| Formula | System | Method | Remark | ¹⁷O QCC (C_Q) [MHz] | η (EFG) |
|---|---|---|---|---|---|
| amorphous InGaZnO4 | O atom (bonded to 1 In, 2 Ga and 1 Zn; 3.60 Å from the defect) at interstitial H (charge +1; as a hydroxyl; nearest metals Ga at 2.5 Å, Zn at 2.5 Å, Zn at 2.7 Å, Ga at 2.7 Å and Ga at 2.8 Å) | DFT (r2SCAN) | such values missed their lab check; a learned potential made the glass; includes a lasting rearrangement of the glass | 3.06 | 0.57 |
| amorphous InZnO_x (In/Zn = 1/3) | O atom (bonded to 1 In and 3 Zn; to 1 In and 2 Zn without the defect; 3.77 Å from the defect) at interstitial H (charge -1; as a hydroxyl; nearest metals Zn at 2.4 Å, Zn at 2.4 Å, In at 2.5 Å, In at 2.6 Å and Zn at 3.4 Å) | DFT (r2SCAN) | such values missed their lab check; a learned potential made the glass; it may ionize in a larger cell; metals trap two of the electrons, and in HSE06 such forms are almost never as stable as charge +1 | -2.09 | 0.88 |